We ran HSE06 on Pt on Bi's site in BiSbTe3 (space group P2/m) (an ordered alloy) and found that its r_min(Pt–Te), charge state q = +1 is 2.70 angstrom, its displacement of Pt from the lattice site in charge state +1 is 0.33 angstrom, its r_min(Pt–Te), charge state q = -1 is 2.65 angstrom and its displacement of Pt from the lattice site in charge state -1 is 0.22 angstrom.